Within r²SCAN, O8 Pb2 Zr3 (C2/m) is found to have an electron effective mass of 1.42 m₀. an As4 Ga2 In3 Sb1(010) slab (Cm) (film thickness 4.2 Å) was studied in HISS, where its calculated smallest direct gap equals 2.425 eV. Within MN15-L, N7 Nb1 Ti4 Zr2 (R-3m) is found to have a N(E) within ~0.4 eV of E<sub>F</sub> of 0.367 states/eV per atom. Within PBEsol+DMFT, Y2FeIr4P3 (C222) is found to have a largest screened d-shell local moment in the paramagnetic phase of 2.194 μB and a largest instantaneous d-shell magnetic moment of 2.505 μB. Within B3PW91, Ga4AsSb3 (P-4m2) is found to have a calculated maximum gap around the Fermi energy of 0.891 eV and a calculated E<sub>gap</sub> (HOMO-LUMO) of 0.891 eV. Experimentally, GaAs0.25Sb0.75 (alloy, F-43m) has a band gap of 0.68 eV (polycrystal, 300 K, optical). Within revM06, neutral tin on the thallium site in TlSnCl<sub>3</sub> (thallium tin trichloride) (R3c) (supercell of 30 atoms) is found to have a calculated E<sub>gap</sub> (HOMO-LUMO) of 2.481 eV, a total magnetic moment per cell of 1 μB and a largest single-site spin moment (m<sub>max</sub>) of 0.352 μB. Au1 Sr2 Zn3 (Imm2) was studied in PBEsol, where its average volume per atom equals 24.0 Å³ per atom. ThTlTe2Br (P21/m) was studied in PBEsol, where its formation enthalpy equals -1.05 eV atom⁻¹. A phosphorus-for-arsenic substitution in As2 B1 K3 (C2/c) (1/8 substitution) was studied in vdW-DF2 (remark: doubtful: it includes the strain energy of another functional's geometry), where its substitution energy E<sub>sub</sub> equals -0.35 eV. Within MS2, Pt3 Sn1 Sr2 (R-3m) is found to have a N(E) within ~0.4 eV of E<sub>F</sub> of 0.453 states/eV per atom. A neutral missing strontium atom in Cu1 O5 Ru1 Sr1 (C2/c) (32 atoms per supercell, pure elements as reference) was studied in PBEsol, where its formation enthalpy equals 7.46 eV. Te4 Ti1 Zr1 (P2/m) was studied in MS-PBEl, where its N(E) within ~0.4 eV of E<sub>F</sub> equals 0.392 states/eV per atom. a Hg2 S1 Te2 Zn1(100) slab (I-4m2) (film thickness 4.3 Å) was studied in HSEsol, where its calculated smallest direct gap equals 1.695 eV. C1 Co1 La1 (P4<sub>2</sub>/mmc) was studied in r²SCAN, where its N(E) within ~0.4 eV of E<sub>F</sub> equals 0.660 states/eV per atom. Within LDA, a zirconium-for-lead substitution in PbO<sub>2</sub> (lead dioxide) (Pnma) (1/8 substitution) (remark: doubtful: the average over energy may be far from the value at the Fermi level itself, and can even change the other way) is found to have a N(E) within ~0.4 eV of E<sub>F</sub> of 0.404 states/eV per atom. Within r²SCAN, a Mo5 Nb6 Rh1(001) slab (Immm) (film thickness 6.8 Å) is found to have a work function Φ of 4.69 eV. InGaAlSb3 (Cm) was studied in HSE06, where its calculated maximum gap around the Fermi energy equals 1.074 eV and its calculated E<sub>gap</sub> (HOMO-LUMO) equals 1.074 eV. Within r²SCAN, Bi1 Ca1 O3 (R-3) is found to have an arithmetic mean of the Voigt and Reuss shear moduli of 55.87 GPa, a VRH Young's modulus of 144.3 GPa, a stiffness matrix element C11 of 217.1 GPa, a stiffness matrix element C12 of 99.83 GPa, a stiffness matrix element C13 of 71.99 GPa and a stiffness matrix element C33 of 145.6 GPa. Within LDA, a cobalt-for-palladium substitution in Ag1 Pd1 Sc1 (I4mm) (1/9 substitution) is found to have a N(E) within ~0.4 eV of E<sub>F</sub> of 0.642 states/eV per atom, a degree of spin polarisation around E<sub>F</sub> of -13.30 %, a total magnetic moment per cell of 1.087 μB and a largest single-site spin moment (m<sub>max</sub>) of 1.093 μB. a Ba1 Cd2 Cs2 Se4(010) slab (C2/m) (film thickness 6.7 Å) was studied in HLE16, where its conduction band minimum below the vacuum level equals 2.83 eV. A neutral Ge-on-Si antisite (site 1 of 7) in Ge3Si7C2 (P3m1) (36-atom cell) was studied in HSE06, where its N(E) within ~0.4 eV of E<sub>F</sub> equals 0.057 states/eV per atom. Within LDA, an Al1 Au3 In1(001) slab (P2<sub>1</sub>/m) (film thickness 16.1 Å) is found to have a calculated energy gap of 0.00 eV. A neutral carbon interstitial in Ag3 In3 Ni4 (P-3m1) (supercell of 30 atoms) was studied in r²SCAN, where its N(E) within ~0.4 eV of E<sub>F</sub> equals 0.517 states/eV per atom. Na2 S3 Sb1 Sc1 Se1 (Pm) was studied in PBEsol, where its formation enthalpy equals -1.19 eV atom⁻¹. S substituting for O in KTaO3 (Pm-3m) (1 in 24) was studied in r²SCAN, where its ⟨d⟩ from the doped site to its 2 NNs equals 2.339 angstrom and its relative change in mean atomic volume equals 5.789 %. Within HSE06, Na2 P1 S4 Tl1 (I-42m) is found to have an average volume per atom of 25.4 Å³ per atom. O6 Sn1 V2 (Cm) was studied in PBEsol, where its total magnetic moment per atom equals 0.22 μ_B/atom. Within BEEF-vdW, Mn3 O8 Te1 (C2/m) (remark: not the ground state) is found to have a N(E) within ~0.4 eV of E<sub>F</sub> of 0.233 states/eV per atom, a degree of spin polarisation around E<sub>F</sub> of 60.51 % and a largest single-site spin moment (m<sub>max</sub>) of 3.495 μB. A copper-for-nickel substitution (3-fold site) in Ge4 Nb1 Ni3 Ti4 (Pm) (1/6 substitution) was studied in MS0, where its N(E) within ~0.4 eV of E<sub>F</sub> equals 0.638 states/eV per atom. Within PET-MAD-S 1.6 (machine-learned potential), In1 N1 Sc1 Zn1 (Cmcm) (remark: doubtful: the cell and its end members may not have kept one structure) is found to have an excess enthalpy over a mechanical mixture of Cmcm Sc<sub>2</sub>ZnN and Cmcm In<sub>2</sub>ZnN of -217.0 meV atom⁻¹. Within r²SCAN, a Cu1 Ge2 Hf1(100) slab (P4/nmm) (film thickness 9.4 Å) is found to have a nearest-neighbor distance averaged over all atoms of 2.545 angstrom, a slab thickness between the outermost nuclei of 7.754 angstrom and a shortest interatomic distance of 2.329 angstrom. CoAl11 (P-3m1) was studied in PBEsol, where its N(E) within ~0.4 eV of E<sub>F</sub> equals 0.480 states/eV per atom, its degree of spin polarisation around E<sub>F</sub> equals -8.38 % and its largest single-site spin moment (m<sub>max</sub>) equals 0.579 μB.